Computed values

Mg2STe in I-42d by PBEsol+D3 => ΔE relative to P3m1 -34.08 meV atom⁻¹
tetragonal ordered ZnSe₀.₅Te₀.₅ in I-42d by WC (remark: doubtful: it includes the strain energy of another functional's geometry) => ΔE relative to P3m1 -20.92 meV atom⁻¹
hexagonal ZrSSe in P6₃mc by PET-OMAD-S+D3(BJ) (machine-learned potential) => ΔE relative to P3m1 9.82 meV atom⁻¹